Simulation summary

With r2SCAN with HSE06 band edges, we obtain for a missing oxygen atom in ZnLaPO [P4/nmm] (remark: further charges may be stable) a zero phonon line (hole capture at charge +1) of 0.90 eV, a relaxation energy (hole capture at charge +1) of 0.49 eV, a mean phonon energy (hole capture at charge +1) of 33 meV, a lower bound on the Huang Rhys factor (hole capture at charge +1) of 15.0, a classical barrier to nonradiative capture (hole capture at charge +1) of 0.08 eV and an emission peak if radiative (hole capture at charge +1) of 0.41 eV.
With r²SCAN, we obtain for Ag3SrBa(001) [Cmcm] (Ag3SrBa termination above Ag3SrBa) a tensile surface stress averaged over directions of 0.4 N/m.
With r2SCAN+rVV10, we obtain for InRhCl6 [C2] a volume of 24.1 Å³ per atom.
Calculations on a chemically disordered alloy of Ge2.222Si0.778N4 [P6_3/m] with r²SCAN yield a volume of 11.8 Å³ per atom.